DFT results

Calculations on UAsSe in P4/nmm with DFT-LDA yield a density of states within about 0.2 eV of the Fermi level of 2.057 states/eV per atom, a spin polarisation near the Fermi level of 82.30 % and a largest spin moment on one atom of 2.036 μB. As measured, it has an ordered moment of 1.5 μB (ZrSiS type, for U). Calculations on TaMoIrRh in Pmmm with DFT (PBEsol) yield a density of states within about 0.2 eV of the Fermi level of 0.775 states/eV per atom, a shear modulus (Hill average) of 138.5 GPa, a Young's modulus (Hill average) of 359.7 GPa, a Poisson's ratio (Hill average) of 0.299, a longitudinal speed of sound in a polycrystal of 5.507 km/s and a transverse speed of sound in a polycrystal of 2.950 km/s.